{"compound": "InIrLi2", "space_group": "F-43m", "system": "neutral Ir vacancy defect (VIr), 32 atoms per supercell, pure elements as reference", "method": "WC", "remark": "doubtful: it includes the strain energy of another functional's geometry", "ΔEf [eV]": 0.35}
{"compound": "hP12-WB2", "space_group": "P63/mmc", "system": "neutral B vacancy (site 1 of 3), 48-atom cell, B-rich", "method": "PET-OMAD-S (machine-learned potential)", "ΔEf [eV]": 2.53}